DFT results

We ran DFT-r2SCAN on KNaLaNbO₅ (P4/nmm, No. 129) and found that its K phonon band center is 99 cm-1, its Na phonon band center is 225 cm-1, its La phonon band center is 136 cm-1, its Nb phonon band center is 275 cm-1 and its O phonon band center is 396 cm-1.
When 2H delafossite YCuO₂ (absolute temperature 600 K) is calculated with DFT-r2SCAN, the cubic anharmonic force as a percentage of the harmonic force at classical thermal displacements is 27, the percentage share of four-phonon interactions in the scattering of heat-conducting phonons is 24 and the 100 × κC/(κP + κC) is 2.
We ran DFT-r2SCAN on Rb₂Zn₃O₄ (C2/c, No. 15) and found that its frequency ω of the strongest infrared-active mode is 375 cm-1, its integrated intensity of the strongest infrared absorption band is 1043 km/mol, its combined IR intensity of all vibrational modes is 3987 km/mol and its maximum polar LO phonon wavenumber is 575 cm-1.
When ZnPdO₃ (R3̄, No. 148) (absolute temperature 300 K) is calculated with DFT-r2SCAN, the lattice thermal conductivity κL is 12 W/(m·K), the monoisotopic lattice thermal conductivity is 12 W/(m·K), the lattice thermal conductivity at a crystallite size of 100 nm is 6.6 W/(m·K), the phonon thermal diffusivity Dph is 3.9 mm²/s, the isochoric heat capacity per unit volume is 2.96 MJ/(m³ K) and the specific-heat-weighted anharmonic phonon linewidth in percent of frequency is 1.2.